Si0.5Ge0.5(100)-(2×1) with its dimer atoms each bearing one Cl, etch step (*Ge)(*Si)GeCl2 + Cl(g) → (*Ge)GeCl3 + *Si• (Cl• breaking the Ge-Si back bond, from the Ge side; once the site has reacted with 1 Cl2), at a site where one Ge atom starts bonded to Cl at 2.18, Cl at 2.27, Si at 2.44, Ge at 2.53 Å, 1.22 nm² cell by RPBE//r2SCAN+rVV10 (remark: r2SCAN+rVV10 missed its lab check on barriers; includes the strain of a crowded layer; one random arrangement of the alloy; semilocal DFT tends to lower or remove radicals' barriers; the path was followed in a higher electronic state; the saddle may be that of another motion) -> E(TS) − E(adsorbed state) 0.58 eV, reverse activation energy 1.90 eV
single-silanol-terminated (101) surface of α-cristobalite SiO2 with a hydroxyl density of 4.9 nm⁻², etch step (*CH2)SiF3 + H2O(g) → *CH3 + SiF3(OH)(g) (H2O breaking the last Si-C back bond), 1.63 nm² surface cell by RPBE//r2SCAN+rVV10 (remark: r2SCAN+rVV10 missed its lab check on barriers) -> E_act (adsorbed reactants → TS) 2.17 eV, TS energy relative to isolated reactants 1.89 eV, Ea,rev (from adsorbed products) 2.98 eV
bare Ge(100), with buckled dimers (p(2×2)), reaction SiCl3* → SiCl2* + Cl* (further dissociation; following Si2Cl6 → SiCl3* + SiCl3*; the grafted Si is bonded to one Ge of the surface; SiCl3 = trichlorosilyl), 1.28 nm² cell by RPBE//r2SCAN+rVV10 (remark: not checked against measurements; the saddle may be that of another motion) -> activation barrier 1.07 eV, reverse activation energy 0.80 eV
dimerized Si(100)-(2×1), θ(H) = 1 ML, one H on every dimer atom, reaction Si-H* + B2H6 → Si-B2H5* + H2 (ligand exchange on a hydrogen-ended surface), 1.18 nm² surface cell by ωB97M-V//r2SCAN+rVV10 (remark: not checked against measurements; other bonds change too) -> activation barrier, largest rise from a minimum to a saddle 1.53 eV, ΔE‡_rev, largest rise from a minimum to a saddle 1.29 eV
bare Ni(111), reaction Ti(NMe2)4 → Ti(NMe2)3* + NMe2* (dissociative adsorption), 0.83 nm² cell by r2SCAN+rVV10 (remark: this method missed its lab check on barriers; crowded by its periodic images) -> barrier height referenced to the adsorbed state 0.60 eV, ETS relative to separated reactants -1.87 eV, reverse activation energy 0.56 eV, overall barrier height, largest energy difference between any state and a later, higher one 0.60 eV
InAs(110) surface without adsorbates, reaction SiH4(g) → SiH3* + H* (dissociative adsorption; SiH3 goes to the As atom and H to the In atom) at two bonded surface atoms (bare In and bare As), 1.57 nm² surface cell by rev-vdW-DF2//r2SCAN+rVV10 (remark: r2SCAN+rVV10 missed its lab check on barriers) -> barrier height referenced to the adsorbed state 1.29 eV, ETS relative to separated reactants 1.03 eV, reverse activation energy 0.27 eV, overall barrier height, largest energy difference between any state and a later, higher one 1.29 eV
β-Si3N4(10-10) with 4.5 NH2 and 4.5 NH per nm², etch step (*N)2SiF2 + H2O(g) → (*N)SiF2(OH) + *NH (H2O breaking the Si-N back bond; once the site has reacted with 1 HF), 1.32 nm² cell by HSE06-D3(BJ)//r2SCAN+rVV10 (remark: r2SCAN+rVV10 missed its lab check on barriers; a lower path may exist) -> E_act (adsorbed reactants → TS) 2.06 eV, TS energy relative to isolated reactants 1.39 eV, reverse activation energy 1.75 eV
(110) NiAl with 4.3 Br nm⁻² on its terrace, etch step *NiBr + *Br → NiBr2(g) (the Ni is an adatom, and takes Br from the terrace), 0.92 nm² surface cell by rev-vdW-DF2//r2SCAN+rVV10 (remark: not checked against measurements; a structure isn't fully relaxed) -> activation barrier 0.14 eV, reverse activation barrier relative to the adsorbed products 0.09 eV